| formula | space group | case | method | remark | E_form [eV] |
|---|---|---|---|---|---|
| theta-Al2Cu | - | neutral N interstitial, 24-atom supercell, Al-rich conditions | PET-OMat-S (machine-learned potential) | - | -1.4 |
| Sn3GeO8 | P2/m | neutral O vacancy (site 1 of 4), 24-atom simulation cell, with respect to the elemental phases | DFT (PBE) | - | 3.5 |
| MoSiC2 | P3m1 | neutral C self-interstitial, 32-atom simulation cell, with respect to the elemental phases | DFT (PBE) | - | 1.9 |
| Ga3PAsSb | P3m1 | neutral P vacancy, 24-atom simulation cell, with respect to the elemental phases | PBE+D3(BJ) | doubtful: it includes the strain energy of another functional's geometry | 1.7 |
| scandium vanadium boride ScVB4 | Pmmm | neutral B vacancy (site 2 of 2), 24-atom simulation cell, with respect to the elemental phases | PET-MAD-S 1.6 (machine-learned potential) | - | 2.4 |
| Ga3In2Sb5 | R3m | neutral Ga-on-Sb antisite (site 1 of 5), 30-atom cell, from the pure elements | r2SCAN meta-GGA | doubtful: it includes the strain energy of another functional's geometry | 1.2 |
| TiSnS3Se | P3m1 | neutral Ti-on-Sn antisite (next to 6 S), 36-atom simulation cell, with respect to the elemental phases | PET-OMat-S+D3(BJ) (machine-learned potential) | - | -2.1 |
| NiBrI | R3m | neutral H interstitial, 24-atom simulation cell, with respect to the elemental phases | PBE+D3(BJ) | - | 0.6 |